First-principles data

MgNiIn<sub>5</sub> (P4/mmm), Ag replacing Mg (Ag<sub>Mg</sub>), site fraction 1/4 by MS-B86bl (remark: doubtful: it includes the strain energy of another functional's geometry) → ΔE<sub>sub</sub> 0.62 eV